DFT results

compound & space group & functional & average distance between Rb and its 5 nearest neighbours [angstrom] \\
\hline
Fr$_{2}$CsRbPt$_{2}$H$_{4}$ & Amm2 & HSE & 3.202 \\
CsRbNiO$_{2}$ & Cmcm & HSE & 3.044 \\